Calculated properties

formula & symmetry & theory & result \\
\hline
PbCaHf$_2$O$_6$ & P4/mmm, No. 123 & PBE0@PBE & calculated minimum direct band gap 5.391 eV \\
pyrite-type CdS$_2$ & - & PET-MAD-S 1.6 (machine-learned potential) & B$_0$ 62 GPa \\